First-principles data

| compound | space group | theory | result |
|---|---|---|---|
| CsBaP | #60 | HSE06 | calculated minimum direct band gap 1.93 eV; calculated energy gap including spin-orbit interaction 1.94 eV |
| LiAlSn3O8 | P63mc | HSE06 | calculated minimum direct band gap 4.09 eV; ρ 5.84 g/cc; E_compound − E_competing phases 98 meV atom⁻¹ |
| Ga2Se5 | #58 | r²SCANh | calculated minimum direct band gap 1.91 eV; calculated energy gap including spin-orbit interaction 1.82 eV; ρ 4.89 g/cc; E_compound − E_competing phases 39 meV atom⁻¹ |
| SnGeSe2 | #198 | r²SCANh | calculated minimum direct band gap 1.69 eV; calculated energy gap including spin-orbit interaction 1.65 eV; ρ 5.39 g/cc; E_compound − E_competing phases 53 meV atom⁻¹ |